Task: estimate the harmonic transition-state theory on RPBE//rev-vdW-DF2 result for the reaction CHC* → CH* + C* on Mo(110) precovered with 6.2 O per nm² (1.12 nm² cell).
Answer: log10 of the rate constant of the forward reaction in s⁻¹ at 200 °C -1.2, log10 of the rate constant of the forward reaction in s⁻¹ at 300 °C 1.4 and log10 of the rate constant of the forward reaction in s⁻¹ at 400 °C 3.1

Q: What does harmonic transition-state theory on RPBE//rev-vdW-DF2 give for the step TiI4* + H* → TiI3* + HI* on Al3Ti(110) with Al termination (remark: probably too high; only an estimate, as no saddle converged)?
A: The log10 of the forward rate coefficient in s⁻¹ per surface site at 200 °C, for unit coverages of the reactants is -0.4, the log10 of the forward rate coefficient in s⁻¹ per surface site at 300 °C, for unit coverages of the reactants is 2.4, the log10 of the forward rate coefficient in s⁻¹ per surface site at 400 °C, for unit coverages of the reactants is 4.3 and the common logarithm of the rate constant of the back reaction in s⁻¹ per site, at 300 °C and unit coverages is 10.0.

Q: What does harmonic transition-state theory on RPBE//rev-vdW-DF2 give for *MoO(NH2)Cl2 → *MoOCl2 + *NH2 on β-Mo2N(001) (Mo/N-terminated)?
A: The log10 of the rate constant of the forward reaction in s⁻¹ at 200 °C is -0.6, the log10 of the rate constant of the forward reaction in s⁻¹ at 300 °C is 1.8, the log10 of the rate constant of the forward reaction in s⁻¹ at 400 °C is 3.5 and the common logarithm of the rate constant of the back reaction in s⁻¹ per site, at 300 °C and unit coverages is 8.3.

Task: estimate the harmonic transition-state theory on RPBE//rev-vdW-DF2 result for the reaction SiHF* → SiH* + F* on Ru/Si-terminated CsCl-type RuSi(110) (remark: the saddle has no imaginary mode on a rigid slab).
Answer: log10 of the rate constant of the forward reaction in s⁻¹ at 200 °C 4.2, log10 of the rate constant of the forward reaction in s⁻¹ at 300 °C 5.6, log10 of the rate constant of the forward reaction in s⁻¹ at 400 °C 6.6 and common logarithm of the rate constant of the back reaction in s⁻¹ per site, at 300 °C and unit coverages 12.2

Task: estimate the harmonic transition-state theory on optB88-vdW//rev-vdW-DF2 result for the reaction Al(iPr-amd)Cl* → Al(iPr-amd)* + Cl* on Al-terminated θ-CuAl2(001) (iPr-amd: N,N'-diisopropylacetamidinate) (remark: the same calculation in rev-vdW-DF2 missed its lab check on barriers).
Answer: log10 of the rate constant of the forward reaction in s⁻¹ at 200 °C 8.5, log10 of the rate constant of the forward reaction in s⁻¹ at 300 °C 9.5, log10 of the rate constant of the forward reaction in s⁻¹ at 400 °C 10.1 and common logarithm of the rate constant of the back reaction in s⁻¹ per site, at 300 °C and unit coverages 13.1

Q: What does harmonic transition-state theory on RPBE//rev-vdW-DF2 give for NH2(a) → NH(a) + H(a) on the Ir(211) facet?
A: The log10 of the rate constant of the forward reaction in s⁻¹ at 200 °C is -0.8, the log10 of the rate constant of the forward reaction in s⁻¹ at 300 °C is 1.6, the log10 of the rate constant of the forward reaction in s⁻¹ at 400 °C is 3.4 and the common logarithm of the rate constant of the back reaction in s⁻¹ per site, at 300 °C and unit coverages is 1.2.

Q: What does harmonic transition-state theory on r²SCAN+rVV10//rev-vdW-DF2 give for the reaction Al(CH3CH(CH2)CH3)2(Cp)* → Al(CH3CH(CH2)CH3)2* + (Cp)* on Al/Ir-terminated IrAl(110) (remark: the same calculation in rev-vdW-DF2 missed its lab check on barriers)?
A: The log10 of the rate constant of the forward reaction in s⁻¹ at 200 °C is 8.6, the log10 of the rate constant of the forward reaction in s⁻¹ at 300 °C is 9.5, the log10 of the rate constant of the forward reaction in s⁻¹ at 400 °C is 10.1, the common logarithm of the rate constant of the back reaction in s⁻¹ per site, at 300 °C and unit coverages is 9.1 and the common logarithm of the reaction probability per molecule striking the surface from the gas at 300 °C is 0.0.

Q: What does harmonic transition-state theory on optB88-vdW//rev-vdW-DF2 give for the reaction CCN* → CN* + C* on Si-terminated C54-TiSi2(111) (remark: the same calculation in rev-vdW-DF2 missed its lab check on barriers; the surface itself rearranges)?
A: The log10 of the rate constant of the forward reaction in s⁻¹ at 200 °C is 4.2, the log10 of the rate constant of the forward reaction in s⁻¹ at 300 °C is 5.9, the log10 of the rate constant of the forward reaction in s⁻¹ at 400 °C is 7.0 and the common logarithm of the rate constant of the back reaction in s⁻¹ per site, at 300 °C and unit coverages is 9.5.